Compound	Symmetry	Case	Theory	Remark	K0 [GPa]
CaZrTeO6	P312	-	DFT-PBEsol	-	100
Cs3Au2I	P4/mmm	-	DFT-PBEsol	-	14
AuCd2InSe4	I-42m	-	DFT-PBEsol	-	56
Cr2TaHfC4	P2/m	-	DFT-HSE06	not the ground state	250
SrMgLiSi2	P42/mmc	on the lattice of SrMgZnSi2	PET-OMat-S (machine-learned potential)	-	48
Al4SnSiTe2	I-4	-	PET-OMat-S (machine-learned potential)	-	46
MnNi7	R-3m	-	DFT-r2SCAN	doubtful	198
Ga5Al3N4As4	R3m	-	SevenNet-0 (machine-learned potential)	-	77
Li2TeI6	R-3	-	HSE06+D3	-	10
TiNbGa2As2	P4mm	on the lattice of TiNbSi2As2	DFT-HSE06	-	172
rhombohedral perovskite BiAlO3	-	-	DFT-r2SCAN	-	140
SrAu2Se2	C2/c	-	PET-OMat-S (machine-learned potential)	doubtful	29